With HSE06 ΔSCF on r²SCAN+rVV10 geometries, we obtain for an N atom (in C8H24N4O3Ta; bonded to 2 C and Ta; accepting an H bond from O; N-C 1.46 Å, N-Ta 1.99 Å) of the adsorbed product of the step O-Ta(NMe2)4* + O3 → O-Ta(NMe2)3(NMeCH2-OOOH)* (earlier: Ta(NMe2)5 binds at O-H and loses NMe2 as HNMe2) on α-cristobalite SiO2(101) with 4.9 single silanols per nm² (coverage 0.61 per nm²) (remark: not checked against measurements; the product may have lower forms) a N 1s BE shift, ref. N bonded to 2 C and Ta in gaseous Ta(NMe2)5, averaged over 5 such atoms of 1.23 eV. With r²SCAN+rVV10 on rev-vdW-DF2 geometries, we obtain for an ordered monolayer of the phosphonic acid C4H11O3P (R-PO(OH)2 → RPO3H* + H*, R = butyl, H* on a surface anion) on pristine GaN(101̄0) (2-molecule cell, 2.43 molecules/nm²) (remark: this kind of calculation missed its lab check; such changes were mostly too negative; protons moved, so the layer isn't quite the equation's product) a coating-induced work function change Δφ from the vacuum level shift under flat-band conditions of 0.62 eV. With RPBE//r²SCAN+rVV10, we obtain for the reaction CH3* + H* → CH4(g) (recombinative desorption) at two bonded surface atoms (Ga-CH3 and N-H) on otherwise adsorbate-free Al₀.₅Ga₀.₅N(101̄0) surface (1.27 nm² surface cell) (remark: r2SCAN+rVV10 missed its lab check on barriers; one random arrangement of the alloy) an energy barrier of 2.34 eV and an Eb,rev referenced to the adsorbed products of 1.13 eV. With DD-RSH-CAM, we obtain for germanium-site magnesium (Mg_Ge) in alpha-quartz GeO₂ (P3₁21, no. 152) (remark: this charge state isn't settled) a nearest-neighbour distance dNN of Mg (neighbour: O), charge 0 of 1.82 angstrom and a Mg off-site displacement, q = 0 of 0.28 angstrom. Calculations on an O vacancy near the interface of HfO2/SiO2 on Si0.75Ge0.25(001) strained to Si (0.7 Å into the amorphous SiO2 from interface 1, the upper (001) face of Si0.75Ge0.25 against SiO2, total charge 0, reaction: Si-Si + H2O → Si-OH + H-Si) with RPBE (remark: one path at one site in one model; not checked against measurements) yield an activation energy of the forward reaction of 0.54 eV, a reverse reaction barrier of 1.92 eV and an energy of the final state relative to the initial state of -1.38 eV. Calculations on the reaction GeH3Cl(g) → GeH3* + Cl* (dissociative adsorption) at the two atoms of one dimer (bare Ge and bare Ge) on otherwise H-covered Ge(001)-2×1 (2.56 nm² cell) with r²SCAN+rVV10 yield a d(Ge–Ge) at the TS (bond formed) of 3.04 angstrom, a transition-state interatomic distance of the Cl–Ge bond made in the reaction of 2.41 angstrom, a transition-state interatomic distance of the Ge–Cl bond broken in the reaction of 2.41 angstrom and a lower bound on the imaginary mode frequency at the first-order saddle point of 155 cm-1. With HSE06 on r²SCAN geometries, we obtain for bulk BAs (F-43m) in which C substitutes for 6.25% of the B (N_C = 2.3×10²¹ cm⁻³) (non-SOC calculation, ordered array of neutral impurities, host at its undoped r2SCAN lattice constants) (remark: this method missed its lab check) a calculated carrier-induced bandgap shift at matched electron density (undoped host, uniform neutralising background) of -0.066 eV, an electron optical effective mass (undoped host, same electron concentration, jellium background) of 0.386 m_0 and an unscreened plasma frequency of the undoped host with the same number of electrons in a jellium background of 2.86 eV. With PBEsol ΔSCF on r²SCAN+rVV10 geometries, we obtain for a C atom (in C6H18N3Sn; bonded to 3 H and N; one of 6 alike) of reacted Sn(NMe2)4 (split into C6H18N3Sn (on Ta) and C2H6N (on Ta)) on uncovered, distorted (100) face of TaN in its cubic phase (at a coverage of 0.65/nm²) (remark: not checked against measurements; the thin slab distorts; the surface is metastable, as it has a lower form; the slab is probably too thin, so it may be 0.4 eV off; other products may be lower) a work-function-corrected C 1s binding energy shift (adsorbate-free surface Φ added) from C bonded to 3 H and N in tetrakis(dimethylamido)tin(IV) vapour of -1.41 eV. With transition-state theory on ωB97M-V//r²SCAN+rVV10, we obtain for the reaction O-H* + SiH3(NiPr2) → O-SiH3* + HNiPr2 (first ligand exchange) on 4H-SiC(0001):OH (one OH per top Si) (0.98 nm² surface cell) (remark: r2SCAN+rVV10 missed its lab check on barriers; a higher saddle may lie on the way; a lower path may exist; on the hexagonally stacked one of this polytype's two terraces) a log₁₀ of the first-order rate constant for reaction from the adsorbed state, in s⁻¹, at 100 °C of 4.1, a log₁₀ of the first-order rate constant for reaction from the adsorbed state, in s⁻¹, at 200 °C of 5.9, a log₁₀ of the first-order rate constant for reaction from the adsorbed state, in s⁻¹, at 300 °C of 7.0 and a log₁₀ of the first-order rate constant for reaction from the adsorbed state, in s⁻¹, at 400 °C of 7.8. With rev-vdW-DF2, we obtain for the reaction Ni(acac)2* → Ni(acac)* + acac* on Al-terminated Ni2Al3(10-11) (acac: acetylacetonate) (remark: this method missed its lab check) an activation barrier relative to the adsorbed reactant of 0.15 eV and an Ea,app (from the gas-phase reactant) of -5.36 eV. With rev-vdW-DF2, we obtain for the Co(CO)₃(NO)* fragmentation step giving Co(CO)₂(NO)* + CO* on a CoSi₂(110) slab with an Co/Si mixed termination (remark: this method puts whole depositions too far uphill; a bond is so stretched that an adsorbate may be little more than its pieces; a ligand is bound by another atom than usual) a reaction energy relative to isolated adsorbed species, without coadsorbate interactions of -0.66 eV. With r²SCAN+rVV10, we obtain for an isolated Ti adatom at the B-type step (triangular microfacet) on Mg(0001) (remark: this method missed its lab check on metal adatoms; one such structure, met by chance) an adsorption energy from the free atom, once it has entered or rearranged the surface of -3.187 eV. With DFT-r2SCAN, we obtain for Zn_Ga substitutional defect in the Ga core of a 60° full dislocation in GaAs (F4̄3m, no. 216) (Burgers vector 1/2⟨110⟩, line along ⟨110⟩, glide plane (111), core structure: glide set, with a 5/7 ring and a single period, one defect per 16.0 Å of line) a dNN(Zn), bulk, q = -1 of 2.43 angstrom and a q_Löwdin(Zn), bulk, defect charge -1 of 1.26 e. With HSE06 on r²SCAN geometries, we obtain for an O atom (bonded to 2 In, 1 Ga and 1 Zn; 3.05 Å from the defect) at an O vacancy holding one H (charge +1; as H on metal; the missing O was bonded to 1 In and 2 Ga; nearest metals Ga at 1.7 Å, Ga at 2.1 Å, In at 2.5 Å, Ga at 3.0 Å and Zn at 3.6 Å) in amorphous phase of In-Ga-Zn-O with 3:2:1 cation stoichiometry (remark: such values missed their lab check; a learned potential made the glass; the sign means little, as η is near 1) a ¹⁷O C_Q of 2.16 MHz. With transition-state theory on PBEsol with r²SCAN+rVV10's prefactor, we obtain for an isolated In adatom on clean anatase TiO₂(101) (remark: the same calculation in r2SCAN+rVV10 missed its lab check on barriers) a single-path hopping rate in the most favorable direction at 25 °C of 76000 s⁻¹, a single-path hopping rate in the most favorable direction at 100 °C of 2.3e+06 s⁻¹, a single-path hopping rate in the most favorable direction at 250 °C of 1.1e+08 s⁻¹ and a single-path hopping rate in the most favorable direction at 400 °C of 9.7e+08 s⁻¹. With HSE06 on r²SCAN geometries, we obtain for an O atom (bonded to 1 In, 1 Ga and 2 Zn at 1.90 to 2.33 Å) in amorphous phase of In-Ga-Zn-O with 1:3:2 cation stoichiometry (defect-free, melt-quenched sample 6) (remark: such values missed their lab check; a learned potential made the glass) a ¹⁷O C_Q of 4.70 MHz. Calculations on an In atom (bonded to 5 O; to 6 O without the defect; 2.72 Å from the defect) at an O vacancy (charge 0; the missing O was bonded to 2 In, 1 Ga and 1 Zn; nearest metals Zn at 1.5 Å, Ga at 1.6 Å, In at 2.7 Å, In at 2.7 Å and Zn at 3.2 Å) in amorphous phase of In-Ga-Zn-O with 2:1:2 cation stoichiometry with LAK on r²SCAN geometries (remark: such values missed their lab check, which had only other elements; a learned potential made the glass) yield a C_Q (e²qQ/h) of ¹¹⁵In of -235 MHz. Calculations on the reaction ZrCp2Cl2* + H* → ZrCpCl2* + CpH* on Si-terminated ZrSi2(021) (axes c < a < b) with r²SCAN+rVV10//rev-vdW-DF2 (remark: this method puts whole depositions too far uphill) yield a reaction energy relative to isolated adsorbed species, without coadsorbate interactions of -0.97 eV. With DFT-r2SCAN, we obtain for Si3Ge (P-4m2) with Ga on 1.56% of the Ge sites (1.9×10²⁰ cm⁻³) (ordered alloy, periodic array of neutral dopants, at the undoped r2SCAN lattice, no spin-orbit coupling) (remark: the same calculation in HSE06 missed its lab check) a calculated ΔEg on doping (host-like band edges) of -0.026 eV. Calculations on a free-standing (01-11) film of 6 cation layers cut from hexagonal (P-3m1) La2O3 (indexed on a 3.9 × 3.9 × 6.1 Å cell, 2×1 cell, with 1 × (3 O replaced by 2 N) on each face per 55 Å² cell) with r²SCAN on r²SCAN+rVV10 geometries (remark: not checked against measurements) yield a surface energy γ (mean of both faces, relative to the crystal and free NH3 and H2O at 0 K) of 2.86 J/m^2, an energy relative to the bulk hexagonal (P-3m1) phase and free NH3 and H2O at 0 K of 814.3 meV per cation, an E_sub per 2 N replacing 3 O (bare film reference, NH₃ source, H₂O by-product, negative if favorable) of 7.205 eV and a magnitude of the vacuum potential step across the slab of 0.00 eV. Calculations on silicon-site tantalum (Ta_Si) in zinc-blende SiGe (an ordered alloy, charge 0, spin 1/2, about D2d symmetry, nucleus: Ta with 4 Ge at 2.53 Å, part of the defect and with the most spin) with r²SCAN on HSE06 geometries (remark: transition-metal guests' couplings missed their lab check; the orbital term is left out, and may be large; the isotropic part lacks core polarization; in a test radical the isotropic part was over 25% off the all-electron value) yield a dipolar hyperfine coupling constant of ¹⁸¹Ta (T in A∥ = a_iso + 2T) of -30.1 MHz. With HSE06 ΔSCF on r²SCAN geometries, we obtain for C on O's site next to Ca on Hf's site in monoclinic HfO2 (P21/c) (charge +2, on the O site with 3 Hf at 2.04 to 2.14 Å, atom: Ca with 6 O at 2.19 to 2.35 Å and 1 C at 2.52 Å, part of the defect) (remark: such values missed their lab check, which had only other elements) a Ca 2p core-level binding energy shift relative to substitutional Ca on the Hf site in charge state -2 of 1.36 eV. With DFT-PBEsol, we obtain for Zr at the coincidence interface of Ir(111) with Ti-terminated TiN(111) (one solute atom per 1.02 nm², matched at 16:13 surface cells, rotated by 13.9°, TiN strained by 0.8% and 0.8%) (remark: not checked against measurements; an idealized interface, with no sites tried inside the TiN) an energy change on moving the solute from a substitutional site in bulk Ir to the most stable segregation site of -0.02 eV. With r²SCAN with a full core hole, we obtain for an O atom (neighbours Ga at 1.82 Å (which has 4 O), Ga at 1.96 Å (4 O), Zn at 2.07 Å (6 O)) in amorphous Ga-Zn oxide (Ga:Zn = 5:1) (defect-free, quenched sample 6, 1 eV broadening, energy scale calibrated to ZnO's measured peak) (remark: not checked against measurements; a learned potential made the glass) an O K-edge σ_abs at peak 1 of 2 of 1.09 Mb and an O K-edge XANES peak height (absolute cross section, 2nd of 2 peaks) of 0.52 Mb. Calculations on interstitial B in Zn2SnO4 (P4122) with r²SCAN with HSE06 band edges (remark: a lower state may be missing; a further charge may be stable) yield a highest stable charge state of 3 e and a lowest stable charge state of 2 e. With RPBE, we obtain for an isolated Bi adatom at the A step of stepped Pt(111) (square microfacet) an adatom energy at the step bottom relative to the terrace of -0.606 eV. Calculations on a bilayer of MoSiGeN4 (N-Si-N-Mo-N-Ge-N from the bottom) on MoSi2N4 midway between AbBcBbA BcCaCcB and AbBcBbA CaAbAaC stacking (stacking order: bottom → top, anions: uppercase, in-plane lattices: strained to match) with HSE06-D3(BJ) on r²SCAN+rVV10 geometries (remark: not checked against measurements; sensitive to the layer spacing, which this method didn't relax) yield an energy difference from the AbBcBbA BcCaCcB stacking of 18.19 meV per unit cell. Calculations on the reaction HF* + O* → OH* + F* on Al/Cu-terminated η2-CuAl(001) (axes b < c < a) with rev-vdW-DF2 (remark: not checked against measurements) yield a reaction energy relative to isolated adsorbed species, without coadsorbate interactions of -1.65 eV. Calculations on CoCl₂ + H₂O₂ → Co(OOH)Cl + HCl (gas-phase protonolysis) with collision-limit rate theory on PBE0-D3(BJ)//ωB97X-D3(BJ) (remark: the same calculation in ωB97M-V missed its lab check on rates; no saddle was found, and the real rate may be far lower) yield a decadic logarithm of an upper limit on the reaction rate constant in cm³ per molecule per second at 100 °C in the high-pressure limit of -16.3, a decadic logarithm of an upper limit on the reaction rate constant in cm³ per molecule per second at 200 °C in the high-pressure limit of -14.7, a decadic logarithm of an upper limit on the reaction rate constant in cm³ per molecule per second at 300 °C in the high-pressure limit of -13.6 and a decadic logarithm of an upper limit on the reaction rate constant in cm³ per molecule per second at 400 °C in the high-pressure limit of -12.8. With transition-state theory on PBEsol with r²SCAN+rVV10's prefactor, we obtain for an isolated Rh adatom at the B-type step (triangular microfacet) on Au(111) (remark: the same calculation in r2SCAN+rVV10 missed its lab check on barriers; the adatom is metastable, as it's lower once it enters or rearranges the surface; functionals disagree on its spin; the prefactor is assumed, and may be tenfold off) a push-out rate per path for descending the step at 25 °C of 3e+09 s⁻¹, a push-out rate per path for descending the step at 100 °C of 1.1e+10 s⁻¹ and a push-out rate per path for descending the step at 250 °C of 4.8e+10 s⁻¹. With r²SCAN ΔSCF on r²SCAN+rVV10 geometries, we obtain for a Zn atom (bonded to 3 Cu of the surface) of the adsorbed product of the step ZnEt* → Zn* + Et* (earlier: ZnEt2 dissociates at its bond to Et) on bare Cu(111) surface (at a coverage of 1.14/nm²) (remark: not checked against measurements; the product may have lower forms) a work-function-corrected Zn 2p3/2 core-level shift relative to Zn bonded to 2 C in gaseous ZnEt2 (adsorbate-free surface Φ added) of -2.09 eV, an initial-state part of the Zn 2p3/2 shift (relative to Zn bonded to 2 C in gaseous ZnEt2, after adding the adsorbate-free surface's work function) of 1.03 eV and a final-state (screening) part of the Zn 2p3/2 shift (relative to Zn bonded to 2 C in gaseous ZnEt2, after adding the adsorbate-free surface's work function) of -3.12 eV. With optB88-vdW//rev-vdW-DF2, we obtain for NH₃* + Br* → NH₂* + HBr* over Si/Ti-terminated C54-TiSi₂(131), axes labelled so that a < b < c (remark: the same calculation in rev-vdW-DF2 missed its lab check) an activation barrier from reactants adsorbed at infinite separation of 2.25 eV.